rhombohedral In3TlSc4Se8 in R-3m, No. 166 by PBEsol => formation energy from the elements -1.2 eV per atom
monoclinic zirconia (ZrO2) in C2/m, No. 12 by HSE06 => formation energy from the elements -3.5 eV per atom; vs observed: ZrO2 (monoclinic, P21/c): formation enthalpy = -258.1 kcal/mol, or -3.731 eV/atom
Sr2CaGa2P4 in P1 by LDA (remark: doubtful: it includes the strain energy of another functional's geometry) => formation energy from the elements -0.9 eV per atom
Pd7Pb8 in P2/m by PBEsol => formation energy from the elements -0.2 eV per atom